We ran DFT-r2SCAN on Hf on Ti's site in TiSi (Pnma) (remark: not checked against measurements) and found that its Hf impurity formation energy, referenced to bulk Hf and bulk Ti is 0.07 eV.